* gas-phase protolysis MoO2(acac)2 + (CH3)3CNH2 → MoO2((CH3)3CNH)(acac) + Hacac, Hacac: acetylacetone (enol), acac: acetylacetonate: ωB97M-V//ωB97X-D3(BJ) Eckart-barrier tunneling enhancement factor at the highest saddle point at 100 °C 1, Eckart-barrier tunneling enhancement factor at the highest saddle point at 200 °C 1, Eckart-barrier tunneling enhancement factor at the highest saddle point at 300 °C 1, Eckart-barrier tunneling enhancement factor at the highest saddle point at 400 °C 1